Simulation summary

Crystal	Space group	System	Method	Remark	Result
gaseous Ga(NH2)2	-	name: diamidogallium	ωB97X-D3(BJ)	-	zero-point energy 1.359 eV; lowest harmonic wavenumber 169 cm-1; highest harmonic wavenumber 3684 cm-1
polar o-HfO2 with 6.25% of the cations replaced by Ca and 3.12% of the O sites left vacant as compensation	-	Hf30Ca2O62 SQS (one configuration), (001) film, in-plane strain 0% biaxial, single domain, long axis labelled 1, polarization axis labelled 3 with its sense taken from the fluorite parent	r2SCAN+rVV10	not checked against measurements	elastic constant C11 373 GPa; elastic constant C22 379 GPa; elastic constant C33 384 GPa; elastic constant C23 128 GPa; elastic constant C13 118 GPa; elastic constant C12 148 GPa
excess K atom dissolved in fluorosilicate glass (SiOF) at 7% F	-	+1 charge state, Fermi level at the middle of the gap, averaged over supercells using the most stable site in each	DD-PBE0 on r2SCAN geometries	not checked against measurements; the glass is a bond-switching model	solution energy (against a free K atom) -3.92 eV
fluorinated rutile SnO2(110) surface (4.7 terminal and 4.7 bridging F per nm²) after adsorption of 0.8 HF per nm²	-	surface unit cell of 1.29 nm²	rev-vdW-DF2//r2SCAN+rVV10	sensitive to the slab's thickness	shift of the vacuum level from the unmodified surface (against the potential deep in the slab) 0.01 eV
amorphous Si3N4 with 4.3 NH2 and 4.3 NH per nm²	-	(ethylcyclopentadienyl)(pyrrolyl)ruthenium adsorbed on a full inhibitor layer of acetic acid (bound by AcOH + NH2* → C2H3O2* + NH3; 4.3 per nm²), 1.16 nm² cell	transition-state theory on rev-vdW-DF2//r2SCAN+rVV10	not checked against measurements; one patch of a glass that a learned potential made; the slab has a lower form; with estimated vibrations	Arrhenius activation energy of molecular desorption (250 °C) 0.64 eV; log10 of the rate constant of molecular desorption in s⁻¹ (150 °C) 10.3; log10 of the rate constant of molecular desorption in s⁻¹ (250 °C) 11.8; log10 of the rate constant of molecular desorption in s⁻¹ (350 °C) 12.8
5-layer stack of MoS2 in AbA CaC AbA BaB AcA stacking	-	anion positions in capital letters, lowest atomic plane first	optB86b-vdW	not checked against measurements	lattice constant (fixed at the lone layer's) 3.161 Å; interlayer binding energy (per interface) 25.25 meV/Å²; electrostatic potential step (vacuum above minus below) -59.4 mV; out-of-plane 2D polarization (positive upward) -0.526 pC/m
gaseous Si(iPr)F3	-	name: trifluoro(isopropyl)silane	binary-encounter-Bethe (BEB) theory on Hartree-Fock orbitals with an ωB97M-V threshold	not checked against measurements	electron-impact ionization rate coefficient (Maxwellian electrons, kT = 2 eV) 8.2e-17 m³/s; electron-impact ionization rate coefficient (Maxwellian electrons, kT = 3 eV) 9.7e-16 m³/s; electron-impact ionization rate coefficient (Maxwellian electrons, kT = 5 eV) 8.8e-15 m³/s; electron-impact ionization rate coefficient (Maxwellian electrons, kT = 10 eV) 6.1e-14 m³/s
bare Ta(110)	-	reaction aniline → C6H6N* + H* (by C-H scission), 1.23 nm² cell, gas at 10 Pa	transition-state theory on r2SCAN+rVV10	this method missed its lab check on sticking probabilities	log10 of the net rate per site in s⁻¹, ignoring competing reactions (150 °C) 4.4; log10 of the net rate per site in s⁻¹, ignoring competing reactions (250 °C) 4.4; log10 of the net rate per site in s⁻¹, ignoring competing reactions (350 °C) 4.3; log10 of the net rate per site in s⁻¹, ignoring competing reactions (450 °C) 4.3
excess In atom dissolved in fluorosilicate glass (SiOF) at 7% F	-	+2 charge state, Fermi level at the middle of the gap, averaged over supercells using the most stable site in each	DD-PBE0 on r2SCAN geometries	not checked against measurements; the glass is a bond-switching model	solution energy (against a free In atom) 0.40 eV
isolated Ti atom on free-standing monolayer h-BN with a four-atom hole (one N and its 3 neighbours) passivated by one H on each of its 6 rim atoms	-	adsorbed state, relaxed	r2SCAN+rVV10	this method missed its lab check	distance from the sheet's mid-plane 2.00 Å
hydroxylated α-Al2O3(0001) termination with 15.3 μ-OH/nm²	-	Cl atom (in ClH2Si; bonded to Si; accepting an H bond from O) of the adsorbed product of the step O-H* + SiH2Cl2 → O-SiH2Cl* + HCl, areal coverage of 0.73 per square nanometer	r2SCAN ΔSCF on r2SCAN+rVV10 geometries	its lab check passed, but had no case like this; the product may have lower forms	core-level Cl 2p3/2 binding energy (from the vacuum level of the adsorbate-free surface, calibrated to one measured line) 204.29 eV
wurtzite ZnO(0001) surface hydroxylated with 5.6 OH/nm² at bridging sites	-	reaction OH* + BuSH → SBu* + H2O (BuSH = butanethiol), 1.08 nm² surface unit cell	r2SCAN+rVV10	not checked against measurements; the polar slab has an unscreened field	reaction energy (from the separated reactants to the adsorbed products) -2.04 eV; reaction energy (from the separated reactants to the separated products) -0.77 eV; reaction energy (from the separated reactants to the separated products, with the surface annealed) -0.98 eV; desorption energy of the gaseous product 1.27 eV
zinc-blende GaAs	F-43m	H on As's site, charge -2, H relaxed off the site, like an interstitial beside a vacancy, no free-carrier scattering, 1e20 defects/cm³	PBEsol (partly with r2SCAN force constants) + T-matrix and Boltzmann transport	the same calculation in r2SCAN missed its lab check on dopants that give free carriers; may not be converged in the phonon mesh; from a small supercell, whose images affect the defect strongly; rough, as an atom is too loosely held to be harmonic; rough, as it relaxed to another structure than r2SCAN's; that move may be an artifact of one k-point; rough, as its distortion may be an artifact of one k-point	lattice thermal conductivity at 300 K (with only the defect's mass change) 30.3 W/(m K)
monoclinic β polymorph of Ga2O3 (C2/m) with Ga-site Sn doping (site fraction 4.17%, dopant density 1.6×10²¹/cm³)	-	charge-neutral periodic doping, site bonded to 6 oxygen atoms, cell fixed to the undoped r2SCAN lattice, dopant site symmetry m, no spin-orbit interaction	HSE06 on r2SCAN geometries	this method missed its lab check	rise of the absorption edge (undoped host with as many electrons in rigid bands) 1.395 eV; optical effective mass (undoped host with as many electrons in rigid bands) 0.466 m_e; unscreened plasma energy (undoped host with as many electrons in rigid bands) 2.17 eV
RhSi	Pnma	r2SCAN structure, axes b < a < c	r2SCAN with spin–orbit coupling + Boltzmann transport with a constant relaxation time	the same calculation in r2SCAN missed its lab check on Hall coefficients for a constant mean free path; the mean Hall coefficient's sign depends on the scattering that is assumed; so anisotropic that a polycrystal's value can lie far from the mean	ordinary weak-field Hall coefficient at 295 K (negative if electron-like) (field along a) 3.12 ×10⁻¹⁰ m³/C; ordinary weak-field Hall coefficient at 295 K (negative if electron-like) (field along b) 2.23 ×10⁻¹⁰ m³/C; ordinary weak-field Hall coefficient at 295 K (negative if electron-like) (field along c) 4.81 ×10⁻¹⁰ m³/C; ordinary weak-field Hall coefficient at 295 K (negative if electron-like) (averaged over directions) 3.39 ×10⁻¹⁰ m³/C
breakup of surface-bound CH2C into surface-bound CHC and H fragments on (021)-oriented, Si-terminated C49 TiSi2 (crystal axes chosen so that a < c < b)	-	-	r2SCAN+rVV10//rev-vdW-DF2	not checked against measurements	reaction energy (each species adsorbed separately) 0.05 eV
the gas-phase dissociative electron attachment e⁻ + Co(O2CH) → Co + O2CH⁻	-	-	CCSD(T)//ωB97X-D3(BJ)	not checked against measurements	thermochemical threshold energy at 0 K 0.72 eV
a-InGaZnO4 at a low density of 5.24 g/cm³	-	O atom (bonded to 3 In and 1 Ga; to 3 In without the defect; 3.58 Å from the defect) at an O vacancy (charge 0; the missing O was bonded to 2 In and 1 Zn; nearest metals In at 1.6 Å, In at 1.7 Å, Zn at 2.2 Å, Ga at 3.2 Å and Zn at 3.3 Å)	LAK on r2SCAN geometries	such values missed their lab check; a learned potential made the glass	quadrupole coupling C_Q of ¹⁷O 1.74 MHz
HfZrO4	Pc	interstitial Cr, an ordered alloy, in the lowest form on its migration path	PBEsol	a rival form or path lies close; the supercell may bias an open shell's anisotropy; not checked against measurements	lowest principal value of the elastic dipole (positive if it expands the crystal) (charge +3, Fermi level at the valence band top) 13.8 eV; middle principal value of the elastic dipole (positive if it expands the crystal) (charge +3, Fermi level at the valence band top) 16.7 eV; highest principal value of the elastic dipole (positive if it expands the crystal) (charge +3, Fermi level at the valence band top) 35.5 eV
TaH⁺ + Cl + 2e⁻ channel in electron ionization of gaseous TaHCl	-	-	CCSD(T)//ωB97X-D3(BJ)	not checked against measurements; a ground state's spin is unsure	thermochemical threshold energy at 0 K 12.04 eV
gaseous InFBr⁻	-	singlet, anion of: bromofluoroindium	ωB97X-D3(BJ)	-	zero-point energy 0.044 eV
amorphous mixed oxide of indium, gallium and zinc in the atomic proportions 10:1:1	-	O atom (bonded to 1 In and 2 Ga at 1.90 to 2.08 Å), non-defective cell, melt-quench realization 3	r2SCAN with semicore states	such values missed their lab check; a learned potential made the glass	quadrupole coupling C_Q of ¹⁷O 4.02 MHz
Al(N(CH3)2) adsorbed on Al-terminated γ-TiAl(110)	-	-	rev-vdW-DF2	-	net Bader charge on the adsorbate -0.71 e; work function change on adsorption (one adsorbate per 1.37 nm²) -0.56 eV; highest harmonic wavenumber of the adsorbate 2989 cm-1
amorphous SiO2 with 4.1 OH/nm²	-	MoOCl4 adsorbed on a full inhibitor layer of acetic acid (bound by AcOH + OH* → C2H3O2* + H2O; 3.4 per nm²), less one molecule per cell,, 1.45 nm² surface unit cell	r2SCAN+rVV10	one patch of a glass that a learned potential made; the slab has a lower form	shortest distance from the molecule's Mo to an inhibitor's O 2.29 Å; height of the precursor's Mo above the undisturbed layer's top heavy atom 0.6 Å; net Bader charge of the adsorbed molecule -0.05 e
bare Ru(0001) surface	-	ordered monolayer of the alcohol C8H18O (R-OH → RO* + ½ H2, R = octyl), packing density 4.54 molecules/nm², 2 per supercell	BEEF-vdW on rev-vdW-DF2 geometries	not checked against measurements	reaction energy per molecule (from the uncoated surface and the gas, negative if favourable) -0.88 eV; work function of the uncoated surface 5.23 eV
wurtzite GaN	-	Mg–vacancy defect pair (Mg(Ga)–v(Ga)), charge -1, spin 3/2, about C1 symmetry, nucleus: Ga with 4 N at 1.93 to 1.95 Å, 5.15 Å from the atom with the most spin	HSE06	the isotropic part lacks core polarization	principal ⁶⁹Ga hyperfine value (smallest in size) -30.9 MHz; principal ⁶⁹Ga hyperfine value (middle in size) -33.6 MHz; principal ⁶⁹Ga hyperfine value (largest in size) -34.4 MHz
aqueous complex formation ([Ca(H2O)8]^2+ + C2H6O7P2^2- = [Ca(C2H6O7P2)(H2O)5] + 3 H2O)	-	ligand, in any protonation state: 1-hydroxyethane-1,1-diphosphonate	PBE0-D3(BJ)/SMD//B3LYP-D4 with 12 explicit outer waters	the same calculation in ωB97M-V/SMD missed its lab check; the method's mean absolute error on like measurements is 2.2 log units	log10 of the binding constant at 25 °C 9.2
Hf(NEtMe)4 adsorbed on bare Ge(100), with buckled dimers (p(2×2))	-	molecularly adsorbed at 0.39 per nm²	r2SCAN+rVV10	this method missed its lab check	adsorption energy (negative if bound) -2.71 eV
Cl atom transfer from adsorbed Nb(CH3)Cl to the Si-terminated NbSi2(10-12) surface, leaving Nb(CH3)*	-	-	r2SCAN+rVV10//rev-vdW-DF2	this method puts whole depositions too far uphill	reaction energy (each species adsorbed separately) 0.27 eV
gas-phase reaction SiMe3Cl + NH3 → SiMe3(NH2) + HCl	-	-	PBE0-D3(BJ)	-	reaction enthalpy at 298 K 60.1 kJ/mol; reaction entropy at 298 K and 1 bar 8 J/(mol K)
2H-AlN	-	substitutional C impurity at the N site (C(N)), q = +2, S = 1/2, approximate Cs symmetry	PBEsol on HSE06 geometries	this charge is never the stable one; the ground state is unsure	net spin on all the Al atoms 0.16 electrons; net spin on all the C atoms 0.54 electrons; net spin on all the N atoms 0.30 electrons
the gas-phase ion-pair formation e⁻ + MoS → Mo⁺ + S⁻ + e⁻	-	-	B2GP-PLYP-D3(BJ)//ωB97X-D3(BJ)	not checked against measurements	thermochemical threshold energy at 0 K 8.73 eV